Calculated properties

[LDA] HfTaTe4 in P2/m, Sb substituting for Te (next to 2 Hf and 1 Ta), 1 in 16 (remark: doubtful: the cells may differ in a second way, such as a distortion that only some of them made, so their differences needn't come from the stated change): electronic density of states near the Fermi level (within about 0.4 eV) = 0.469 states/eV per atom
[GGA-PBE] Bi2Ag4Ca in R-3m, no. 166, neutral Bi self-interstitial (Bi_i), 28-atom supercell, referenced to the pure elements: E_f = 1.49 eV
[GGA-PBE] ordered In0.5Ga0.5N in R-3m, no. 166, Ge-for-In substitution (Ge_In), site fraction 1/7: lattice parameter along the a axis = 3.186 Å, c = 15.58 Å, doped-site bond distance d_avg, averaged over the 6 nearest neighbours = 2.111 Å, change in cell volume per atom = 0.405 %
[GGA-PBE] Al2Ga3InAs5N in Cm, no. 8: heat of formation = -0.25 eV per atom